Computed values

According to PET-OMat-S (machine-learned potential), Nb substituting for Ta in 2H-TaSe2 (P63/mmc) (1 in 8) (remark: doubtful: it includes the strain energy of another functional's geometry) has an energy of substitution of -0.04 eV. According to PET-OMat-S (machine-learned potential), Fe-site Cd (next to 8 Fe) in triiron aluminide (Fe₃Al) (Fm3̄m) (on 1 of 24 sublattice sites) has an energy of substitution of 1.86 eV. According to AM05, Nb-site Ta in Al₂NbTi (P4/mmm) (on 1 of 8 sublattice sites) (remark: doubtful: it includes the strain energy of another functional's geometry) has an energy of substitution of 0.22 eV. At the MS0 level, Ge substituting for Rh in B2 RhAl (Pm-3m) (1 in 32) (remark: doubtful: it includes the strain energy of another functional's geometry) shows an energy of substitution of 3.96 eV. At the PET-OMAD-S (machine-learned potential) level, Mo-site Ta (8-fold site) in Ru₇Mo₃Nb₄ (P2/m) (on 1 of 6 sublattice sites) shows an energy of substitution of -1.12 eV. According to r²SCAN-L, C-site Ge in Hf₆C (P3̄1m) (on 1 of 4 sublattice sites) (remark: doubtful: it includes the strain energy of another functional's geometry) has an energy of substitution of 3.24 eV. At the DFT-r2SCAN level, As-site Si in AlCa₂GeAs (P1̄) (on 1 of 6 sublattice sites) shows an energy of substitution of 2.68 eV. According to r²SCAN+D3(BJ), Ca-site Ta in davemaoite (monocalcium silicate) (Pm3̄m) (on 1 of 8 sublattice sites) (remark: doubtful: the cell's symmetry or starting geometry may have kept it from a lower structure) has an energy of substitution of 9.92 eV. According to DFT-HSE06, Al-site Ga in Al₂Sc₆CO (Fm3̄m) (on 1 of 8 sublattice sites) has an energy of substitution of -0.36 eV. According to SCAN+rVV10, S-site As (site 2 of 3) in Zn₅BeS₃Se₃ (Cm) (on 1 of 9 sublattice sites) (remark: doubtful: it includes the strain energy of another functional's geometry) has an energy of substitution of 2.73 eV. At the DFT (LDA) level, Bi substituting for Si in Ti2CSi (P63/mmc) (1 in 8) shows an energy of substitution of 1.40 eV. At the SevenNet-0 (machine-learned potential) level, Cu-site Zr in stannite-type copper zinc tin selenide (on 1 of 10 sublattice sites) shows an energy of substitution of -1.33 eV. According to DFT (LDA), S-site P in ordered Li₂S₀.₅Se₀.₅ (P4/mmm) (on 1 of 4 sublattice sites) (remark: doubtful: it includes the strain energy of another functional's geometry) has an energy of substitution of 3.57 eV. At the DFT-HSE06 level, W substituting for V in zircon-type ScVO4 (I41/amd) (1 in 6) (remark: doubtful: it includes the strain energy of another functional's geometry) shows an energy of substitution of 3.26 eV. According to DFT-HSE06, Au substituting for Cu (next to 2 Ag, 6 Cu and 4 Pd) in Pd2AgCu5 (I4/mmm) (1 in 20) (remark: doubtful: it includes the strain energy of another functional's geometry) has an energy of substitution of 0.02 eV. At the DFT-r2SCAN level, Ba-site K in BiPtBa (P6̄m2) (on 1 of 8 sublattice sites) shows an energy of substitution of 1.90 eV. According to PET-OMAD-S (machine-learned potential), Cd substituting for Ga (3-fold site) in Ba2Sr3InGa5 (P-6m2) (1 in 20) has an energy of substitution of 0.45 eV. At the r²SCAN+D3(BJ)-ATM level, Br-site Cl in InSb₂O₄Br (P4/mmm) (on 1 of 4 sublattice sites) shows an energy of substitution of -0.30 eV. According to DFT-PBEsol, Cd substituting for Ag in Ti8Co3Ag (P4/mmm) (1 in 4) has an energy of substitution of -0.02 eV. According to MS-PBEl, In-site Sn (8-fold site) in ordered In₀.₅Al₀.₅As (Amm2) (on 1 of 12 sublattice sites) (remark: doubtful: it includes the strain energy of another functional's geometry) has an energy of substitution of 0.08 eV. At the r²SCAN+SOC level, Ta-site Cu in A15 SnTa₃ (on 1 of 24 sublattice sites) (remark: doubtful: it includes the strain energy of another functional's geometry) shows an energy of substitution of 0.84 eV. At the DFT-r2SCAN level, Ti-site Mo (site 2 of 2) in Ti₃La₄O₁₂ (R3̄) (on 1 of 6 sublattice sites) shows an energy of substitution of 4.57 eV. According to vdW-DF, Mg-site In in Bi₃Mg₄Cs (P4/mmm) (on 1 of 16 sublattice sites) (remark: doubtful: it includes the strain energy of another functional's geometry) has an energy of substitution of 0.86 eV. According to r²SCAN+SOC, Si-site Ga in NiIrSi (F4̄3m) (on 1 of 8 sublattice sites) has an energy of substitution of 1.64 eV.